Calculated properties

## CaMnO₂ (Pmmn, orthorhombic)
hybrid DFT (HSE06) results
highest Mn on-site moment magnitude within atom-centered spheres: 4.26 μ_B

## TlUCl₅ (C2/c, monoclinic)
hybrid DFT (HSE06) results
highest U on-site moment magnitude within atom-centered spheres: 1.86 μ_B

## NaCeF₄ (I4₁/amd, tetragonal)
hybrid DFT (HSE06) results
highest Ce on-site moment magnitude within atom-centered spheres: 0.94 μ_B

## Na₆(PF₆)F₆ (P1̄, triclinic)
hybrid DFT (HSE06) results
highest F on-site moment magnitude within atom-centered spheres: 0.47 μ_B